DFT results

Compound  Space group  Case  Functional  Remark  Ionization potential [eV]
monoclinic Ca1 Se2 Te2 Y2  P2/m, monoclinic  (111) facet, Se termination above CaY2Te2, from the bulk band edges  r²SCAN+rVV10  -  5.20
delafossite CuAlO2  R-3m, rhombohedral  (11-20) facet, CuAlO2 termination above CuAlO2, from the bulk band edges  r2SCAN  -  4.65
triclinic NdCuW2O8 (neodymium copper tungsten oxide)  P-1, triclinic  (-111) facet, O termination above O and O, from the bulk band edges  r2SCAN  4f levels left out  5.33
monoclinic H2 I2 O3 Pb3  C2/m, monoclinic  (001) facet, I termination above Pb, from the bulk band edges  r2SCAN  -  6.41
monoclinic Cu2MgIn2S5 (copper magnesium indium sulfide)  Cm, monoclinic  (312) facet, Cu2MgIn2S5 termination above Cu2MgIn2S5, from the bulk band edges  r2SCAN  -  5.03
rhombohedral Ca1 F6 Ge1  R-3, rhombohedral  (01-12) facet, F termination above 2 F, from the bulk band edges  HSE06  -  11.57
orthorhombic As1 O6 Sr3  Cmc2_1, orthorhombic  (010) facet, 2 O termination above O, As and 2 Sr, from the bulk band edges  r2SCAN  -  5.90
monoclinic Sr3Ta2O8 (strontium tantalum oxide)  C2/c, monoclinic  (001) facet, half a layer of Sr termination above O, from the bulk band edges  r2SCAN  -  5.48
trigonal SrCa2O3 (strontium calcium oxide)  P-3m1, trigonal  (10-11) facet, half a layer of Sr termination above O, from the bulk band edges  r2SCAN  -  3.56
γ-B  -  (001) facet, B termination above B and 3 B, from the bulk band edges  HSE06  -  5.17
farringtonite-type MgCo2(PO4)2  -  (001) facet, half a layer of Mg termination above O, from the bulk band edges  r²SCAN+U  -  6.91
orthorhombic Y3TaO7 (yttrium tantalum oxide)  Cmcm, orthorhombic  (110) facet, half a layer of O termination above 2 O and Y, from the bulk band edges  r2SCAN  -  6.25